DFT results

interstitial O near the interface of Al2O3 on GaN(0001), 0.1 Å into the amorphous Al2O3 from interface 2, the N face, (000-1), of GaN against Al2O3, bonded to 3 Al at charge 0, bonded to 3 Al at charge -2 by DFT (r2SCAN) (remark: one site in one model; a metastable level in HSE06; includes a wider rearrangement of the stack; the defect moves or rebonds away from this site; not converged with the cell's size; its depth differs with its charge; the same calculation in HSE06 missed its lab check) => Fermi level position above the GaN VBM where the stable charge state changes between 0 and -1 1.04 eV, Fermi level position above the GaN VBM where the stable charge state changes between -1 and -2 0.62 eV
a Ga dangling bond (backed by three N) with Si in place of the Ga near the interface of SiO2 on GaN(1-100), 0.6 Å into the GaN from interface 1 by HISS (remark: one site in one model; the same calculation in HSE06 missed its lab check) => Fermi level position above the GaN VBM where the stable charge state changes between +2 and +1 1.89 eV, Fermi level position above the GaN VBM where the stable charge state changes between +1 and 0 3.32 eV